Computed values

AgCuGa2O4 (P-6m2), Si on Ga's site by HSE → transition level above valence band (+1/0) 1.58 eV, transition level below conduction band (+1/0) 0.06 eV
InNiSr₃O₆(010) slab (C2/c, no. 15), 2 Sr termination above 2 O by r2SCAN+U → outer atoms move out from slab middle (Sr) -0.21 Å